Relaxed structures from a DFT study of these cases:
- an O vacancy with added F near the interface of amorphous HfO2 on amorphous SiO2
- an O vacancy near the interface of amorphous HfO2 on amorphous SiO2

They can include metastable forms and reference structures, such as a clean host or a free molecule. Learned potentials proposed many of the starting structures, and made any amorphous part.

A periodic cell (FHf40O149Si35, charge +1), relaxed in r2SCAN:
225
Lattice="11 0 0 0 11 0 0 0 24.3671" pbc="T T T"
O 7.045 3.706 0.102
Si 8.001 2.387 0.215
Hf 8.063 7.371 0.157
Hf 3.345 10.77 0.219
O 1.233 3.28 0.561
O 0.844 8.739 0.596
O 7.025 1.271 0.94
Hf 4.363 7.606 0.896
O 9.323 2.817 1.096
Hf 10.633 4.613 1.167
O 6.275 8.031 1.226
O 1.675 0.277 1.28
O 9.062 8.734 1.398
Hf 10.847 10.42 1.398
O 8.747 5.848 1.495
Hf 7.279 10.094 1.471
O 4.02 0.9 1.86
O 3.472 9.286 1.871
O 9.026 0.16 1.977
Hf 2.272 2.12 2.053
O 0.677 5.885 2.291
O 4.182 3.385 2.509
O 3.467 6.714 2.467
Hf 5.677 1.961 2.685
O 0.182 1.405 2.905
O 5.856 10.796 2.923
O 7.396 3.022 2.976
O 0.214 9.144 3.013
Hf 9.255 1.889 3.106
O 9.838 4.137 3.238
Hf 7.923 4.978 3.193
Hf 1.648 7.644 3.201
O 7.562 9.137 3.295
O 1.538 3.479 3.393
Hf 9.352 8.277 3.4
Hf 3.747 10.466 3.489
O 5.999 5.508 3.619
Hf 4.027 5.093 3.66
O 2.577 1.03 3.908
Hf 0.411 5.001 4.334
O 8.365 6.663 4.33
O 8.19 0.594 4.359
O 10.941 7.109 4.412
O 2.761 8.77 4.463
O 5.385 1.69 4.621
O 2.218 5.989 4.589
Hf 6.691 10.098 4.835
Hf 1.137 1.984 4.959
O 10.014 2.32 5.161
O 4.702 10.175 5.21
O 3.897 3.884 5.307
O 9.294 9.091 5.304
O 7.659 4.417 5.437
O 6.169 8.171 5.431
O 0.3 0.159 5.623
O 4.505 6.283 5.567
Hf 6.57 6.222 5.673
O 1.294 3.874 5.817
O 10.2 5.299 6.039
Hf 9.223 0.331 6.059
Hf 4.144 8.359 6.106
Hf 9.851 7.308 6.215
Hf 4.467 2.197 6.31
Hf 9.102 3.612 6.548
O 2.442 1.62 6.587
Hf 2.78 5.154 6.574
O 7.326 10.632 6.69
O 8.405 1.822 7.145
O 8.069 6.787 7.056
O 0.487 8.039 7.143
Hf 0.872 10.078 7.148
O 2.812 9.701 7.319
O 4.901 0.557 7.51
O 3.18 7.018 7.451
O 5.943 2.879 7.565
O 9.856 10.279 7.732
O 3.441 3.671 7.922
O 5.109 8.733 7.876
O 0.034 3.022 8.003
O 1.274 5.508 8.024
O 5.843 5.754 8.062
Hf 6.791 0.97 8.187
Hf 1.855 2.221 8.465
O 8.826 4.222 8.474
O 0.939 0.41 8.648
Hf 1.694 7.406 8.798
Hf 7.803 6.004 8.926
Hf 4.027 10.334 8.91
Hf 5.145 3.986 9.2
Hf 10.85 4.617 9.21
O 9.789 6.476 9.278
Hf 4.923 7.36 9.307
O 3.347 1.256 9.498
O 6.107 10.439 9.539
O 8.46 1.058 9.627
O 0.433 8.894 9.646
O 3.214 8.487 9.662
Hf 10.143 10.734 9.697
O 6.96 7.567 9.809
O 3.804 5.783 9.892
O 5.999 2.171 10.024
O 1.431 3.533 10.245
O 6.904 4.589 10.17
Hf 8.015 2.868 10.527
O 1.083 6.256 10.499
O 9.071 9.218 10.649
O 9.874 3.67 10.874
Hf 10.405 7.638 10.908
Hf 7.059 9.372 10.9
O 4.039 3.627 10.973
O 10.891 0.872 11.082
O 5.176 8.326 11.3
O 3.939 10.577 11.275
Hf 4.24 1.657 11.365
Hf 2.635 5.047 11.388
Hf 0.321 2.582 11.822
O 9.035 6.418 11.954
O 7.343 10.855 12.138
Si 4.23 9.3 12.215
O 2.411 1.925 12.325
O 7.906 2.408 12.411
O 0.368 7.905 12.591
O 5.469 1.565 12.896
O 1.021 4.363 12.933
F 7.317 8.254 12.949
Si 7.03 1.167 13.016
O 3.518 5.868 12.965
O 2.98 8.698 13.055
O 5.269 9.724 13.432
Si 8.896 6.306 13.511
O 0.32 1.906 13.718
Si 1.863 1.47 13.814
O 2.083 10.911 13.992
O 9.63 4.739 14.143
Si 6.222 8.637 14.132
Si 0.216 7.623 14.155
O 7.582 5.843 14.34
Si 4.355 6.024 14.325
O 5.423 7.271 14.311
Si 0.369 4.687 14.389
O 9.601 7.472 14.385
Si 2.382 9.408 14.4
O 7.496 0.884 14.541
O 5.074 4.584 14.613
O 0.791 6.205 14.682
O 2.744 2.252 14.901
O 1.003 8.765 14.949
Si 8.288 4.76 15.334
O 7.152 9.314 15.254
O 3.442 9.351 15.617
O 0.494 3.846 15.744
O 3.51 6.333 15.691
Si 7.654 10.822 15.726
O 7.178 3.714 15.839
Si 5.537 3.895 16.007
O 4.858 2.469 16.345
O 9.16 10.885 16.326
Si 3.298 2.045 16.403
O 9.154 5.281 16.555
O 6.699 0.253 16.942
O 2.998 0.559 16.924
O 0.223 1.46 16.863
Si 0.774 2.982 17.096
Si 3.315 9.995 17.1
O 5.061 4.876 17.219
Si 4.205 6.271 17.162
O 2.377 3.007 17.334
O 5.316 7.428 17.384
Si 9.955 0.664 17.509
O 4.676 9.912 17.895
O 2.293 9.117 17.99
Si 8.895 5.7 18.105
O 7.596 6.592 18.138
Si 6.137 10.43 18.195
O 9.081 1.82 18.282
O 3.092 6.546 18.298
O 0.041 3.54 18.43
O 7.007 9.097 18.517
O 10.164 6.543 18.582
Si 6.431 7.583 18.553
O 10.374 10.605 18.656
O 8.614 4.353 18.936
Si 2.58 7.911 19.05
Si 9.624 3.11 19.121
O 6.056 0.384 19.464
O 1.215 7.581 19.776
Si 10.675 7.231 19.946
O 5.893 7.158 20.019
O 3.631 8.395 20.197
Si 9.903 10.211 20.162
O 9.874 8.601 20.274
O 8.433 10.78 20.49
Si 7.04 0.555 20.711
O 9.709 2.848 20.726
O 7.23 2.138 20.858
O 10.49 6.156 21.144
Si 4.725 7.571 21.073
O 10.934 10.889 21.207
Si 8.396 2.872 21.691
O 3.962 6.28 21.675
O 6.303 10.977 22.015
O 7.873 4.351 22.062
O 5.426 8.496 22.226
O 1.015 1.88 22.6
O 1.053 7.517 22.646
Si 0.455 0.343 22.66
O 5.238 4.238 22.658
Si 10.689 6.584 22.697
O 2.622 4.122 22.762
Si 3.906 5.151 22.857
Si 6.151 9.729 22.999
O 1.757 10.294 22.975
O 8.567 2.046 23.087
Si 6.713 4.648 23.171
O 9.449 7.463 23.166
Si 2 2.817 23.504
O 6.782 6.182 23.581
Si 1.619 8.688 23.571
O 10.803 5.335 23.725
O 3.219 8.622 23.846
O 7.528 9.349 23.767
O 10.473 0.046 23.877
O 3.128 1.812 24.102
O 3.952 5.932 24.264
O 5.296 10.258 24.293

A periodic cell (FHf40O149Si35, charge +1), relaxed in r2SCAN:
225
Lattice="11 0 0 0 11 0 0 0 24.3671" pbc="T T T"
O 7.035 3.724 0.082
Si 7.989 2.402 0.202
Hf 8.063 7.366 0.167
Hf 3.319 10.786 0.228
O 0.796 8.756 0.543
O 1.235 3.285 0.574
O 7.017 1.281 0.933
Hf 4.354 7.636 0.92
O 9.31 2.828 1.089
Hf 10.626 4.631 1.16
O 1.648 0.29 1.265
O 6.274 8.009 1.261
O 9.057 8.74 1.407
Hf 10.826 10.413 1.37
O 8.747 5.843 1.498
Hf 7.271 10.092 1.493
O 3.998 0.902 1.872
O 3.409 9.281 1.903
O 9.02 0.167 1.979
Hf 2.247 2.121 2.077
O 0.68 5.888 2.292
O 4.183 3.39 2.528
O 3.478 6.719 2.489
Hf 5.669 1.966 2.698
O 0.185 1.435 2.91
O 5.843 10.799 2.934
O 7.389 3.029 2.981
O 0.227 9.149 2.992
Hf 9.256 1.899 3.106
O 9.841 4.14 3.24
Hf 7.926 4.982 3.213
Hf 1.666 7.657 3.218
O 7.568 9.152 3.313
O 1.554 3.487 3.421
Hf 9.364 8.294 3.41
Hf 3.736 10.469 3.51
O 6.002 5.513 3.647
Hf 4.029 5.096 3.685
O 2.561 1.023 3.924
Hf 0.415 5.012 4.336
O 8.372 6.678 4.338
O 8.189 0.607 4.365
O 10.949 7.124 4.412
O 2.754 8.775 4.497
O 5.374 1.695 4.636
O 2.222 5.996 4.605
Hf 6.687 10.111 4.851
Hf 1.136 1.994 4.988
O 10.018 2.323 5.171
O 4.698 10.176 5.227
O 3.894 3.895 5.337
O 9.309 9.107 5.309
O 7.672 4.429 5.446
O 6.175 8.18 5.449
O 4.511 6.291 5.597
O 0.307 0.166 5.654
Hf 6.576 6.233 5.691
O 1.287 3.889 5.839
O 10.206 5.313 6.033
Hf 9.226 0.344 6.067
Hf 4.144 8.359 6.13
Hf 9.851 7.316 6.215
Hf 4.47 2.208 6.338
O 2.445 1.64 6.609
Hf 9.117 3.623 6.563
Hf 2.766 5.16 6.604
O 7.328 10.647 6.699
O 8.082 6.792 7.079
O 8.411 1.834 7.161
O 0.474 8.033 7.167
Hf 0.857 10.075 7.183
O 2.802 9.699 7.351
O 4.914 0.559 7.521
O 3.164 7.023 7.47
O 5.94 2.889 7.596
O 9.842 10.292 7.746
O 5.109 8.729 7.895
O 0.024 3.036 8.019
O 3.435 3.69 7.952
O 1.264 5.513 8.083
O 5.84 5.76 8.095
Hf 6.801 0.981 8.208
Hf 1.843 2.235 8.487
O 8.836 4.252 8.467
O 0.925 0.431 8.663
Hf 1.695 7.418 8.833
Hf 4.041 10.334 8.915
Hf 7.813 6.006 8.953
Hf 5.137 4 9.235
Hf 10.827 4.612 9.255
Hf 4.937 7.353 9.334
O 9.776 6.461 9.393
O 3.344 1.263 9.484
O 6.133 10.436 9.555
O 8.442 1.072 9.662
O 3.233 8.479 9.697
O 0.444 8.92 9.651
Hf 10.138 10.753 9.715
O 6.971 7.574 9.826
O 3.814 5.786 9.946
O 5.975 2.175 10.054
O 6.909 4.587 10.197
O 1.396 3.531 10.294
Hf 7.979 2.85 10.611
O 1.103 6.298 10.57
O 9.089 9.25 10.68
O 9.834 3.659 10.906
Hf 7.081 9.375 10.929
O 4.008 3.625 11.005
Hf 10.441 7.668 10.982
O 10.867 0.881 11.108
O 3.931 10.564 11.22
O 5.222 8.323 11.325
Hf 4.213 1.658 11.355
Hf 2.596 5.043 11.431
Hf 0.28 2.583 11.89
O 9.062 6.672 12.115
Si 4.228 9.295 12.155
O 7.274 10.82 12.219
O 2.38 1.836 12.31
O 7.846 2.354 12.474
O 0.362 8.062 12.681
O 5.394 1.557 12.918
O 1 4.316 12.988
O 3.434 5.87 13.029
O 2.971 8.632 12.96
Si 6.943 1.138 13.079
F 7.361 8.241 13.057
O 5.121 9.797 13.446
Si 8.454 7.128 13.51
Si 1.876 1.401 13.812
O 0.332 1.803 13.756
O 2.133 10.836 14.069
Si 0.098 7.673 14.211
O 9.607 4.181 14.266
O 7.71 5.971 14.341
Si 2.398 9.306 14.307
Si 0.211 4.577 14.416
Si 4.26 6.008 14.389
O 5.253 7.337 14.417
O 9.5 7.926 14.474
O 7.309 0.88 14.639
O 5.064 4.621 14.624
O 0.398 6.164 14.647
Si 5.353 8.899 14.752
O 2.788 2.213 14.851
O 1.173 8.594 15.044
Si 8.399 4.765 15.199
O 3.734 9.244 15.492
O 6.642 9.462 15.54
O 7.206 3.801 15.768
O 0.684 3.866 15.79
O 3.412 6.259 15.772
Si 7.479 10.89 15.871
Si 5.591 3.908 15.989
Si 3.352 1.994 16.34
O 4.9 2.463 16.294
O 9.042 10.861 16.334
O 9.179 5.37 16.474
O 3.064 0.438 16.719
O 0.182 1.418 16.827
Si 0.812 2.918 17.088
Si 3.41 9.929 17.057
O 6.735 0.411 17.206
O 5.07 4.836 17.237
Si 4.161 6.184 17.22
O 2.416 2.82 17.367
O 5.219 7.416 17.417
Si 9.896 0.657 17.486
O 2.382 8.97 17.81
O 4.723 9.922 17.891
Si 8.881 5.733 18.011
O 7.53 6.562 18.083
O 9.067 1.836 18.265
Si 6.152 10.44 18.34
O 0.09 3.483 18.43
O 3.062 6.427 18.382
Si 6.397 7.558 18.549
O 6.995 9.07 18.544
O 10.096 6.622 18.558
O 10.307 10.598 18.644
O 8.656 4.381 18.855
Si 2.568 7.854 19.014
Si 9.638 3.127 19.083
O 5.928 0.253 19.683
O 1.157 7.68 19.696
Si 10.63 7.274 19.925
O 5.867 7.142 20.021
O 3.609 8.393 20.143
Si 9.862 10.238 20.169
O 9.834 8.631 20.314
O 8.389 10.799 20.513
O 9.683 2.882 20.695
Si 7.011 0.573 20.821
O 7.202 2.16 20.843
O 10.498 6.182 21.116
Si 4.703 7.602 21.061
O 10.908 10.938 21.186
Si 8.377 2.907 21.665
O 3.933 6.334 21.7
O 7.848 4.383 22.035
O 6.35 0.079 22.195
O 5.406 8.587 22.165
Si 0.44 0.372 22.645
O 1.008 1.907 22.599
O 5.22 4.277 22.647
O 1.055 7.531 22.612
Si 10.692 6.592 22.679
O 2.615 4.149 22.783
Si 3.891 5.188 22.871
O 1.741 10.316 22.948
Si 6.137 9.743 23.046
O 8.557 2.084 23.065
Si 6.7 4.675 23.157
O 9.447 7.453 23.17
Si 1.999 2.832 23.512
Si 1.604 8.709 23.541
O 6.772 6.21 23.566
O 10.816 5.344 23.711
O 7.512 9.326 23.79
O 10.453 0.072 23.858
O 3.199 8.647 23.852
O 3.129 1.812 24.084
O 3.949 5.966 24.279
O 5.272 10.196 24.362

A periodic cell (FHf40O149Si35, charge +1), relaxed in r2SCAN:
225
Lattice="11 0 0 0 11 0 0 0 24.3671" pbc="T T T"
O 7.034 3.714 0.081
Hf 8.047 7.368 0.147
Si 7.985 2.391 0.191
Hf 3.313 10.775 0.221
O 1.213 3.284 0.562
O 0.808 8.738 0.557
O 7.014 1.275 0.931
Hf 4.343 7.62 0.902
O 9.306 2.821 1.077
Hf 10.613 4.629 1.15
O 6.259 8.017 1.234
O 1.638 0.281 1.273
O 9.05 8.735 1.396
Hf 10.82 10.399 1.357
O 8.73 5.845 1.481
Hf 7.266 10.097 1.476
O 3.99 0.903 1.863
O 3.421 9.284 1.884
O 9.021 0.163 1.971
Hf 2.24 2.124 2.059
O 0.661 5.896 2.283
O 4.173 3.391 2.508
O 3.455 6.721 2.475
Hf 5.66 1.967 2.681
O 0.181 1.458 2.912
O 5.834 10.802 2.921
O 7.38 3.029 2.967
O 0.209 9.152 2.994
Hf 9.246 1.902 3.09
O 9.825 4.146 3.227
Hf 7.907 4.983 3.185
Hf 1.645 7.659 3.203
O 7.552 9.151 3.297
O 1.555 3.506 3.402
Hf 9.346 8.294 3.398
Hf 3.724 10.474 3.494
O 5.98 5.512 3.623
Hf 4.003 5.094 3.661
O 2.558 1.037 3.918
O 8.177 0.61 4.348
Hf 0.398 5.018 4.322
O 8.348 6.676 4.319
O 10.927 7.126 4.405
O 2.739 8.781 4.481
O 5.365 1.701 4.619
O 2.202 6.007 4.596
Hf 6.675 10.115 4.833
Hf 1.12 2.005 4.965
O 9.998 2.334 5.161
O 4.686 10.18 5.21
O 3.871 3.903 5.318
O 9.286 9.106 5.303
O 7.647 4.429 5.427
O 6.161 8.186 5.437
O 0.286 0.174 5.62
O 4.492 6.299 5.576
Hf 6.557 6.236 5.658
O 1.268 3.894 5.824
O 10.187 5.317 6.022
Hf 9.207 0.358 6.051
Hf 4.132 8.366 6.113
Hf 9.833 7.319 6.207
Hf 4.442 2.214 6.308
Hf 9.092 3.637 6.542
O 2.421 1.645 6.598
Hf 2.751 5.167 6.586
O 7.308 10.664 6.683
O 8.392 1.848 7.143
O 8.058 6.78 7.057
Hf 0.845 10.081 7.142
O 0.463 8.04 7.152
O 2.787 9.699 7.326
O 4.877 0.576 7.498
O 3.175 7.022 7.477
O 5.912 2.905 7.566
O 9.84 10.306 7.724
O 3.412 3.693 7.942
O 5.09 8.75 7.883
O 0.018 3.033 8.024
O 1.245 5.524 8.045
O 5.811 5.76 8.088
Hf 6.768 1.018 8.169
Hf 1.834 2.24 8.482
O 8.816 4.243 8.463
O 0.938 0.418 8.641
Hf 1.683 7.419 8.816
Hf 7.782 6 8.932
Hf 4 10.351 8.897
Hf 5.113 4.004 9.229
Hf 10.825 4.621 9.241
O 9.753 6.468 9.345
Hf 4.902 7.36 9.307
O 3.33 1.268 9.503
O 6.088 10.487 9.505
O 8.422 1.063 9.633
O 0.428 8.92 9.642
O 3.213 8.499 9.687
Hf 10.143 10.776 9.687
O 6.942 7.596 9.772
O 3.785 5.798 9.942
O 5.969 2.192 10.027
O 6.89 4.597 10.19
O 1.392 3.544 10.285
O 1.068 6.282 10.524
Hf 7.982 2.857 10.565
O 9.069 9.274 10.617
Hf 7.055 9.413 10.799
O 9.827 3.69 10.9
Hf 10.395 7.675 10.916
O 4.002 3.638 11.007
O 10.866 0.911 11.08
O 5.23 8.347 11.326
O 3.948 10.574 11.259
Hf 4.196 1.664 11.375
Hf 2.586 5.053 11.437
Hf 0.273 2.606 11.888
O 8.874 6.746 11.997
Si 4.221 9.297 12.196
O 7.278 10.726 12.226
O 2.377 1.876 12.33
O 7.885 2.286 12.408
O 0.316 7.915 12.621
O 5.435 1.521 12.889
Si 6.981 1.088 13.045
O 1.009 4.343 12.979
O 3.463 5.868 13.028
O 2.957 8.665 12.989
F 7.239 8.185 13.235
Si 8.462 7.007 13.489
O 5.18 9.733 13.486
Si 1.858 1.412 13.829
O 0.323 1.871 13.761
O 2.027 10.839 13.997
Si 0.082 7.629 14.175
O 9.628 4.141 14.27
O 7.712 5.861 14.299
Si 0.232 4.554 14.428
Si 4.277 5.97 14.403
O 5.333 7.252 14.448
O 9.467 7.849 14.417
Si 5.963 8.7 14.397
Si 2.36 9.331 14.361
O 7.391 0.852 14.595
O 5.066 4.57 14.628
O 0.387 6.141 14.67
O 2.79 2.171 14.888
O 1.042 8.637 14.973
Si 8.413 4.691 15.215
O 6.971 9.366 15.438
O 3.476 9.271 15.546
O 7.213 3.748 15.781
O 0.705 3.875 15.809
O 3.437 6.237 15.776
Si 7.631 10.866 15.823
Si 5.593 3.867 16.001
O 4.924 2.418 16.302
O 9.184 10.902 16.287
Si 3.366 1.98 16.384
O 9.174 5.351 16.468
O 3.042 0.48 16.866
O 0.278 1.444 16.86
Si 3.361 9.922 17.036
O 6.822 0.321 17.131
Si 0.875 2.954 17.123
O 5.073 4.803 17.239
Si 4.184 6.173 17.229
O 2.479 2.905 17.378
O 5.277 7.356 17.44
Si 9.99 0.67 17.485
O 4.76 9.865 17.753
O 2.364 9.035 17.935
Si 8.925 5.715 18.017
O 7.593 6.558 18.131
O 9.132 1.831 18.258
Si 6.156 10.391 18.258
O 3.081 6.449 18.378
O 0.138 3.499 18.466
O 10.17 6.581 18.536
Si 6.427 7.525 18.579
O 7.003 9.042 18.559
O 10.361 10.589 18.631
O 8.693 4.362 18.858
Si 2.592 7.865 19.048
Si 9.681 3.118 19.096
O 5.943 0.259 19.576
O 1.206 7.621 19.767
Si 10.665 7.245 19.916
O 5.905 7.106 20.055
Si 9.879 10.214 20.139
O 3.655 8.383 20.17
O 9.857 8.607 20.27
O 8.4 10.776 20.459
Si 7.01 0.541 20.738
O 9.694 2.86 20.707
O 7.211 2.128 20.809
O 10.478 6.166 21.113
Si 4.73 7.568 21.079
O 10.904 10.91 21.183
Si 8.369 2.874 21.65
O 3.939 6.304 21.702
O 7.833 4.349 22.021
O 6.337 0.028 22.102
O 5.42 8.532 22.209
Si 0.432 0.353 22.636
O 0.996 1.889 22.592
O 1.042 7.516 22.62
O 5.211 4.246 22.656
Si 10.673 6.587 22.67
O 2.601 4.134 22.774
Si 3.885 5.163 22.87
Si 6.137 9.74 23.022
O 1.734 10.301 22.953
O 8.539 2.057 23.056
Si 6.694 4.652 23.148
O 9.434 7.461 23.156
Si 1.979 2.823 23.504
Si 1.6 8.693 23.541
O 6.773 6.188 23.555
O 10.789 5.34 23.704
O 10.446 0.053 23.849
O 3.197 8.632 23.843
O 7.511 9.345 23.785
O 3.105 1.811 24.097
O 3.941 5.939 24.28
O 5.268 10.235 24.321

A periodic cell (FHf40O149Si35, charge +1), relaxed in HSE06:
225
Lattice="11 0 0 0 11 0 0 0 24.3671" pbc="T T T"
O 7.029 3.716 0.071
Si 7.989 2.404 0.195
Hf 8.06 7.366 0.153
Hf 3.318 10.784 0.23
O 0.785 8.756 0.499
O 1.222 3.29 0.56
O 7.027 1.283 0.932
Hf 4.353 7.634 0.909
O 9.307 2.837 1.077
Hf 10.621 4.645 1.146
O 6.27 8.016 1.24
O 1.641 0.281 1.265
Hf 10.826 10.391 1.326
O 9.05 8.741 1.393
O 8.751 5.847 1.492
Hf 7.277 10.095 1.484
O 3.997 0.905 1.87
O 3.424 9.288 1.887
O 9.04 0.166 1.958
Hf 2.242 2.12 2.065
O 0.682 5.889 2.287
O 4.196 3.397 2.525
O 3.478 6.72 2.479
Hf 5.67 1.97 2.694
O 0.199 1.468 2.916
O 5.848 10.805 2.924
O 7.396 3.027 2.974
O 0.231 9.132 2.956
Hf 9.265 1.899 3.086
O 9.848 4.142 3.223
Hf 7.931 4.976 3.21
Hf 1.672 7.651 3.22
O 7.574 9.163 3.301
O 1.575 3.498 3.411
Hf 9.369 8.303 3.401
Hf 3.737 10.475 3.501
O 6.01 5.518 3.639
Hf 4.033 5.097 3.681
O 2.563 1.028 3.913
O 8.204 0.608 4.349
Hf 0.423 5.013 4.315
O 8.373 6.689 4.323
O 10.953 7.127 4.399
O 2.76 8.783 4.481
O 5.368 1.697 4.627
O 2.229 6 4.598
Hf 6.691 10.12 4.837
Hf 1.137 2.001 4.97
O 10.018 2.33 5.162
O 4.702 10.171 5.208
O 3.903 3.908 5.337
O 9.324 9.104 5.297
O 7.684 4.443 5.423
O 6.18 8.193 5.444
O 0.307 0.18 5.646
O 4.522 6.301 5.585
Hf 6.587 6.251 5.663
O 1.289 3.894 5.823
O 10.213 5.317 6.005
Hf 9.226 0.363 6.06
Hf 4.147 8.364 6.122
Hf 9.855 7.314 6.199
Hf 4.468 2.213 6.331
Hf 9.124 3.635 6.547
O 2.447 1.648 6.601
Hf 2.765 5.161 6.596
O 7.337 10.666 6.679
O 8.09 6.783 7.068
O 8.411 1.851 7.151
O 0.469 8.042 7.158
Hf 0.857 10.083 7.167
O 2.799 9.691 7.342
O 4.916 0.564 7.511
O 3.168 7.02 7.46
O 5.935 2.889 7.591
O 9.853 10.31 7.734
O 3.437 3.691 7.946
O 5.105 8.73 7.888
O 0.042 3.043 8.024
O 1.264 5.523 8.074
O 5.841 5.76 8.112
Hf 6.801 0.988 8.198
O 8.861 4.275 8.443
Hf 1.851 2.235 8.48
O 0.938 0.428 8.652
Hf 1.696 7.426 8.817
Hf 7.816 6.004 8.946
Hf 4.043 10.333 8.901
Hf 5.144 4 9.232
Hf 10.835 4.618 9.256
Hf 4.94 7.353 9.326
O 9.775 6.459 9.409
O 3.351 1.263 9.48
O 6.133 10.439 9.538
O 8.441 1.067 9.648
O 0.444 8.919 9.645
O 3.237 8.479 9.685
Hf 10.15 10.755 9.704
O 6.97 7.576 9.814
O 5.981 2.177 10.046
O 3.829 5.784 9.952
O 6.929 4.573 10.181
O 1.402 3.54 10.299
Hf 7.984 2.836 10.611
O 1.11 6.302 10.556
O 9.095 9.255 10.666
O 9.839 3.646 10.892
Hf 7.086 9.378 10.906
O 4.011 3.622 10.998
Hf 10.445 7.672 10.981
O 10.868 0.891 11.09
O 3.935 10.564 11.208
Hf 4.215 1.656 11.349
O 5.23 8.334 11.312
Hf 2.606 5.046 11.422
Hf 0.288 2.583 11.888
O 9.066 6.685 12.117
Si 4.232 9.297 12.143
O 7.273 10.811 12.206
O 2.384 1.83 12.312
O 7.855 2.338 12.469
O 0.369 8.05 12.681
O 5.405 1.551 12.903
O 2.976 8.636 12.947
O 0.991 4.309 12.993
O 3.438 5.859 13.031
Si 6.949 1.125 13.068
F 7.369 8.24 13.068
O 5.117 9.794 13.437
Si 8.463 7.132 13.513
O 0.335 1.79 13.746
Si 1.876 1.392 13.809
O 2.13 10.828 14.064
Si 0.105 7.665 14.209
O 9.608 4.177 14.277
O 7.722 5.971 14.337
Si 2.403 9.301 14.296
Si 0.209 4.573 14.421
Si 4.264 6.003 14.388
O 5.247 7.337 14.412
O 9.512 7.924 14.474
O 7.316 0.864 14.624
O 5.071 4.621 14.624
O 0.398 6.157 14.649
Si 5.35 8.898 14.741
O 2.784 2.198 14.853
O 1.185 8.583 15.034
Si 8.399 4.767 15.201
O 3.737 9.245 15.482
O 6.637 9.459 15.527
O 7.205 3.804 15.764
O 0.685 3.862 15.792
O 3.424 6.25 15.773
Si 7.482 10.881 15.857
Si 5.592 3.904 15.986
Si 3.352 1.986 16.338
O 4.895 2.464 16.287
O 9.041 10.86 16.326
O 9.17 5.374 16.475
O 3.074 0.431 16.719
O 0.179 1.418 16.816
Si 3.415 9.922 17.049
Si 0.814 2.91 17.086
O 6.734 0.399 17.188
O 5.074 4.826 17.235
Si 4.17 6.174 17.218
O 2.415 2.807 17.365
O 5.229 7.399 17.421
Si 9.896 0.657 17.473
O 2.392 8.961 17.801
O 4.726 9.91 17.884
Si 8.885 5.731 18.013
O 7.535 6.555 18.102
O 9.074 1.833 18.256
Si 6.156 10.43 18.322
O 0.098 3.468 18.432
O 3.07 6.419 18.374
O 6.995 9.063 18.532
O 10.098 6.621 18.553
Si 6.401 7.552 18.551
O 10.314 10.6 18.626
O 8.67 4.374 18.848
Si 2.575 7.844 19.003
Si 9.644 3.119 19.078
O 5.944 0.252 19.659
O 1.165 7.665 19.677
Si 10.637 7.275 19.914
O 5.873 7.148 20.023
O 3.609 8.38 20.136
Si 9.878 10.242 20.151
O 9.856 8.639 20.298
O 8.405 10.797 20.497
O 9.678 2.877 20.689
Si 7.022 0.561 20.799
O 7.205 2.147 20.837
O 10.497 6.191 21.108
Si 4.704 7.595 21.056
O 10.927 10.945 21.161
Si 8.373 2.899 21.657
O 3.939 6.323 21.689
O 7.84 4.371 22.024
O 6.358 0.055 22.163
O 5.398 8.574 22.166
Si 0.46 0.376 22.617
O 1.03 1.908 22.578
O 5.22 4.273 22.641
O 1.054 7.544 22.584
Si 10.692 6.606 22.667
O 2.623 4.146 22.781
Si 3.895 5.185 22.863
O 1.756 10.32 22.926
Si 6.133 9.736 23.031
O 8.553 2.085 23.06
Si 6.699 4.665 23.148
O 9.444 7.459 23.158
Si 1.998 2.836 23.509
Si 1.608 8.716 23.51
O 6.781 6.195 23.562
O 10.823 5.367 23.704
O 10.471 0.078 23.824
O 3.193 8.648 23.849
O 7.504 9.324 23.782
O 3.113 1.821 24.111
O 3.954 5.968 24.264
O 5.267 10.211 24.332
